Simulation summary

β-Si3N4(0001) with 6.0 surface NH2 and 6.0 surface NH species per square nanometre, reaction N-SiH(NMe2)2* + NH2 → N-SiH(NH2)(NMe2)* + NMe2 (ligand's substitution by a radical; following N-H* + SiH(NMe2)3 → N-SiH(NMe2)2* + HNMe2; the grafted Si is bonded to one NH of the surface), 1.50 nm² slab cell by HSE06-D3(BJ)//r2SCAN+rVV10 (remark: not checked against measurements; a barrierless path may exist) → E_TS − E(separated reactants) 0.03 eV, reverse activation barrier measured from the adsorbed final state 1.02 eV
amorphous silicon nitride with excess silicon and 13 at.% incorporated H (SiN:H, simulated as Si52N56H16), reaction Si-N + HCl → Si-Cl + H-N of one molecule with one Si-N bond, at one 1.76 Å bond selected for its low-energy transition state, attacked Si coordinated to 3 N and 1 Si, leaving N to 3 Si at 106° and 117° to that bond by rev-vdW-DF2 on r2SCAN+rVV10 geometries (remark: barely checked against measurements; the glass is a bond-switching model; probably about 0.2 eV too low, to judge by coupled cluster on molecules; the highest of 2 saddles; the attacked bond doesn't fully break) → barrier height ΔE‡ relative to the infinitely separated molecule and glass -0.12 eV, E_TS − E(lowest state of the molecule beside the bond) 0.27 eV
organosilicate glass (SiCOH) with CH2 as a quarter of its bridges (modelled as Si32C16O48H32), reaction Si-C + CH3OH → Si-OCH3 + H-C of one molecule with one Si-C bond, at one 1.86 Å bond picked for a low transition state, with the attacked Si bonded to 3 O and 1 C, and the leaving C to 2 H and 2 Si at angles of 108°, 111° and 114° to the bond by r2SCAN+rVV10 (remark: barely checked against measurements; the glass is a bond-switching model; probably about 0.2 eV too low, to judge by coupled cluster on molecules) → barrier height ΔE‡ relative to the infinitely separated molecule and glass 1.43 eV, E_TS − E(lowest state of the molecule beside the bond) 1.92 eV
a-SiOₓ (x = 1.75, Si40O70 model), reaction Si-Si + HBr → Si-Br + H-Si of one molecule with one Si-Si bond, single reaction site chosen for low E_TS, 2.32 Å bond, first shell of attacked Si: 3 O and 1 Si, of leaving Si: 3 O and 1 Si, θ at the leaving atom = 104°, 114° and 115° relative to the bond by r2SCAN+rVV10 (remark: barely checked against measurements; the glass is a bond-switching model; other bonds change too; probably about 0.2 eV too low, to judge by coupled cluster on molecules) → barrier height ΔE‡ relative to the infinitely separated molecule and glass 0.76 eV, E_TS − E(lowest state of the molecule beside the bond) 1.18 eV
In2O3 (amorphous), reaction In-O + NH3 → In-NH2 + H-O of one molecule with one In-O bond, mean value for 3 representative bonds by r2SCAN+rVV10 (remark: barely checked against measurements; a learned potential made the glass; probably about 0.2 eV too low, to judge by coupled cluster on molecules; the search is unsure in glasses with a metal; at some sites the attacked bond doesn't fully break; at some sites it includes a lasting rearrangement of the glass) → barrier height ΔE‡ relative to the infinitely separated molecule and glass 2.61 eV
Hf2Si2O5N2 (amorphous), reaction Si-O + NH3 → Si-NH2 + H-O of one molecule with one Si-O bond, representative site, bond length 1.65 Å, first shell of attacked Si: 2 O + 2 N, first shell of leaving O: 1 Si + 2 Hf at 85° and 133° to the bond by r2SCAN on r2SCAN+rVV10 geometries (remark: barely checked against measurements; a learned potential made the glass; other bonds change too; probably about 0.2 eV too low, to judge by coupled cluster on molecules; the search is unsure in glasses with a metal; the highest of 2 saddles; includes a lasting rearrangement of the glass; a higher saddle may lie on the way) → barrier height ΔE‡ relative to the infinitely separated molecule and glass 3.26 eV
amorphous SiO2 of low density, reaction Si-O + HCl → Si-Cl + H-O of one molecule with one Si-O bond, at one 1.63 Å bond picked as typical, with the attacked Si bonded to 4 O, and the leaving O to 2 Si at an angle of 127° to the bond by r2SCAN+rVV10 (remark: barely checked against measurements; the glass is a bond-switching model; probably about 0.2 eV too low, to judge by coupled cluster on molecules) → barrier height ΔE‡ relative to the infinitely separated molecule and glass 1.64 eV, E_TS − E(lowest state of the molecule beside the bond) 2.05 eV
SiOCN (amorphous, 11 at% H, model formula Si40O40N18C10H14), reaction Si-N + CH3OH → Si-OCH3 + H-N of one molecule with one Si-N bond, minimum over the sampled bonds of this type by r2SCAN+rVV10 (remark: barely checked against measurements; the glass is a bond-switching model; probably about 0.2 eV too low, to judge by coupled cluster on molecules; the attacked bond doesn't fully break) → barrier height ΔE‡ relative to the infinitely separated molecule and glass 0.04 eV